Simulation summary

WRuIr2O8 (Cmmm), neutral O vacancy (next to 2 Ir and 1 Ru), 24-atom cell | r²SCAN | electronic density of states near the Fermi level (within about 0.4 eV) 0.376 states/eV per atom
CaF2-type NiSi2(110) slab, t_film = 7.6 Å | revPBE (remark: doubtful: it includes the strain energy of another functional's geometry) | specific surface energy 1.0 J m⁻²
rhombohedral MgZnSn2O6 (R3) | PBE+D3(BJ) | computed band gap Eg 1.9 eV
orthorhombic W2Mo(110) slab (Cmme), t_film = 6.4 Å | r²SCAN | E_vac − EF 4.3 eV
TiZrCN (P4/mmm) | LDA (remark: doubtful: it includes the strain energy of another functional's geometry) | heat of formation -1.5 eV/atom
monoclinic Mo3SSe3Te2 (Cm), 2D slab, N = 2 layers | HSE06@PBE (remark: doubtful) | IP 5.2 eV
orthorhombic K2SbNbO6 (Pmm2), V(K)^{0} defect, 40-atom cell, chemical potentials of the pure elements | MACE-MPA-0 (machine-learned potential) | formation energy 4.0 eV
rhombohedral ScIn2AlO6 (R3) | MACE-MPA-0+D3(BJ) (machine-learned potential) | heat of formation -2.6 eV/atom
cubic ordered Si0.875Ge0.125 (P-43m), As(Ge) defect, 1/4 substitution | r²SCAN | lattice constant a 5.469 Å | average distance from the impurity site to the 4 nearest atoms 2.431 Å | relative change in mean atomic volume -0.339 %
orthorhombic Cu2FeSnS4 (Fmm2) | r²SCAN | computed maximum bandgap in the neighbourhood of the Fermi energy 0.288 eV | computed HOMO-LUMO energy gap ΔEHL 0.288 eV [expt.: Cu2FeSnS4 (I-42m): optical gap 1.33 eV (powder, solvothermal spheres 0.4-0.6 um, approximate value)]
rhombohedral BiSbSeTe2 (R3m), 2D slab, N = 3 layers | PBE+D3(BJ) (remark: doubtful) | electron affinity 4.5 eV
monoclinic ordered Hf0.5Zr0.5O2 (Pc), Hf(i)^{0} defect, 24-atom cell, chemical potentials of the pure elements | PBE | formation energy 5.1 eV
Cd2SSe (R-3m), neutral Se vacancy, 28-atom cell | r²SCAN | average outward relaxation of the first-neighbor shell around the defect 0.158 Å | maximum host-atom displacement 0.160 Å
trigonal ordered In0.5Al0.5N(11-20) slab (P3m1), t_film = 5.0 Å | HSE06@PBE | computed band gap Eg 1.7 eV [expt.: In0.5Al0.5N (alloy, wurtzite, P63mc): optical gap 2.56 eV (film, sputtered on sapphire, degenerate n-type 10^20-10^21 cm-3, Burstein-Moss shifted)]
A7 Sb(0001) slab, t_film = 18.4 Å | PBE+D4 | electronic density of states near the Fermi level (within about 0.2 eV) 0.110 states/eV per atom
monoclinic Ti3CN2(100) slab (P21/m), t_film = 10.5 Å | LDA (remark: doubtful: it includes the strain energy of another functional's geometry) | specific surface energy 3.5 J m⁻²
CdTiO3 (R32) | PBEsol | total (electronic + ionic) dielectric constant 61 [expt.: CdTiO3 (phase not stated): static permittivity 200 (293 K)]
monoclinic HfZrSe2Te2 (C2/m), 2D slab, N = 2 layers | rev-vdW-DF2 | cleavage energy 0.3 J m⁻²
tetragonal NaBaIn2GaP4 (P-42m) | rSCAN (remark: doubtful: it includes the strain energy of another functional's geometry) | heat of formation -0.3 eV/atom
Si6C5Ge (P31m), neutral C vacancy (site 1 of 2), 36-atom cell, from the pure elements | r²SCAN | formation energy 4.5 eV
trigonal WMo3S3Se5 (P3m1), As(S) defect (site 3 of 3), 1/9 substitution | r2SCAN+D3(BJ) | lattice constant a 3.263 Å | lattice parameter c 25.30 Å | average distance from the impurity site to the 3 nearest atoms 2.526 Å | relative change in mean atomic volume -0.087 %
monoclinic HfZrSe3Te (Pm) | PBE (remark: doubtful) | electronic density of states near the Fermi level (within about 0.2 eV) 0.143 states/eV per atom
SnGe2N4 (Pm) | r2SCAN+SOC | computed band gap Eg 1.5 eV
trigonal NbWMo (P3m1), Ag(Mo) defect, dopant: Ag, 25% | r²SCAN | electronic density of states near the Fermi level (within about 0.4 eV) 0.690 states/eV per atom